| Crystal | Theory | Shortest P-N bond in the coordination sphere of the central atom [Å] | d_max(P-N), center to ligand [Å] | Central P atomic charge from intrinsic atomic orbitals [e] | QTAIM atomic charge q(P) at the central atom [e] |
|---|---|---|---|---|---|
| gaseous P(NH2)3 | PBE0-D3(BJ) | 1.693 | 1.726 | 0.97 | 2.11 |